First-principles data

Q: What does the Bethe-Salpeter equation (on r²SCAN's bands) give for trigonal lithium titanium bromide Li2TiBr6 in P-31m, #162 (gap: G0W0)?
A: The S1 exciton binding energy (BSE) is 0.659 eV, the splitting between the lowest singlet exciton and the first bright exciton is 143 meV, the total oscillator strength of the first bright excitonic transition is 0.49 per nm³, the oscillator strength f of the lowest-energy bright exciton, maximized over light polarization is 1.5 per nm³ and the ΔEST is 106.2 meV.

Q: What does the Bethe-Salpeter equation (on r²SCAN's bands) give for KH in Fm-3m?
A: The S1 exciton binding energy (BSE) is 1.063 eV, the energy separation from S1 to the first bright excitonic state is 0.000 meV, the total oscillator strength of the first bright excitonic transition is 12.11 per nm³, the oscillator strength f of the lowest-energy bright exciton, maximized over light polarization is 12.1 per nm³ and the ΔEST is 439.2 meV.